DFT results

Formula, Symmetry, Method, Calculated electronic band gap [eV]
Pt5Au, P2/m, DFT-HSE06, 0.00
CuSiAsS, R3m, DFT-HSE06, 1.01